Simulation summary

formula & symmetry & method & remark & result \\
\hline
monoclinic Ca$_{2}$PdZn intermetallic & P2$_{1}$/m, #11 & DFT (r2SCAN) & metallic, and in good metals electrons carry most of the heat & B/G 2.25; P-wave velocity V$_{P}$ 3.98 km/s; transverse sound velocity 2.10 km/s; Debye-averaged speed of sound 2.35 km/s; θ$_{D}$ 240 K; minimum lattice thermal conductivity 0.53 W/m-K \\
Ba3BeON2 & P4/mmm & DFT (r2SCAN) & - & O quadrupolar coupling magnitude 1.20 MHz; position of the highest-frequency peak in the oxygen NQR spectrum 0.361 MHz; principal EFG component V$_{zz}$ at the N site -0.71 ×10²¹ V/m²; EFG asymmetry (N) 0.00; N quadrupolar coupling magnitude 0.349 MHz; position of the highest-frequency peak in the nitrogen NQR spectrum 0.261 MHz \\